Simulation summary

GaBP2 (P-4m2), +1.2% biaxial strain in the (110) plane
functional: WC
elastic strain energy: 2.971 meV/atom
half-trace of the in-plane stress tensor (compression negative): 2.527 GPa

wurtzite BeSe (P63mc), +1.5% shear strain between [1-100] and [11-20]
functional: PET-OMat-S (machine-learned potential)
elastic strain energy: 0.661 meV/atom
τ_shear: 0.819 GPa

orthorhombic osmium diboride (Pmmn, #59), (001) in-plane biaxial strain of -1%
functional: PET-OMat-S (machine-learned potential)
elastic strain energy: 3.682 meV/atom
half-trace of the in-plane stress tensor (compression negative): -6.496 GPa

Mg2ZnO3 (P-6m2, #187), +2% biaxial strain parallel to (0001), zero out-of-plane strain
functional: r²SCAN
elastic strain energy: 8.448 meV/atom
half-trace of the in-plane stress tensor (compression negative): 5.999 GPa

YHBr2 (P63/mmc, #194), (0001) in-plane biaxial strain of -2.4%
functional: rVV10
elastic strain energy: 9.973 meV/atom
half-trace of the in-plane stress tensor (compression negative): -3.108 GPa

Ni3Si (Pm-3m), +1% uniaxial strain along [110]
functional: GFN1-xTB (tight binding)
elastic strain energy: 0.319 meV/atom
uniaxial stress (tension positive): 0.415 GPa

B2PAs (Pmc21), +2.4% biaxial strain in the (001) plane, other dimensions held
functional: PBEsol
elastic strain energy: 18.33 meV/atom
half-trace of the in-plane stress tensor (compression negative): 9.285 GPa

LiH (R3m), -4.5% biaxial strain in the (0001) plane
functional: BEEF-vdW
elastic strain energy: 13.33 meV/atom
half-trace of the in-plane stress tensor (compression negative): -5.981 GPa

InAl2P3 (I-4m2, #119), uniaxial [001] strain of +3%, laterally clamped
functional: PET-OMat-S (machine-learned potential)
elastic strain energy: 6.833 meV/atom
uniaxial stress (tension positive): 3.229 GPa

BaYF5 (P4/mmm, #123), -2.25% biaxial strain parallel to (001), zero out-of-plane strain
functional: SevenNet-l3i5 (machine-learned potential)
elastic strain energy: 11.26 meV/atom
half-trace of the in-plane stress tensor (compression negative): -5.723 GPa

silicon-III, strained +1.8% in shear between [001] and [110]
functional: HSE06
elastic strain energy: 1.331 meV/atom
τ_shear: 1.338 GPa

KTl2TaO4 (Cm, #8), (001) in-plane biaxial strain of -1%
functional: r²SCAN
elastic strain energy: 0.741 meV/atom
half-trace of the in-plane stress tensor (compression negative): -0.568 GPa

Y3AsTe2 (P-3m1, #164), (0001) in-plane biaxial strain of -0.75%
functional: PET-OMat-S (machine-learned potential)
elastic strain energy: 0.870 meV/atom
half-trace of the in-plane stress tensor (compression negative): -0.642 GPa

AgSc2AsSe2 (I-4m2, #119), +3% uniaxial deformation along [100]
functional: revTPSS
elastic strain energy: 1.405 meV/atom
uniaxial stress (tension positive): 0.470 GPa

ZnCN2 (zinc cyanamide) (I-42d, #122), -1% uniaxial deformation along [110]
functional: PBEsol
elastic strain energy: 0.222 meV/atom
uniaxial stress (tension positive): -0.543 GPa

Ge3Si2C (P3m1), +0.5% biaxial strain in the (10-10) plane
functional: SevenNet-0 (machine-learned potential)
elastic strain energy: 0.354 meV/atom
half-trace of the in-plane stress tensor (compression negative): 0.646 GPa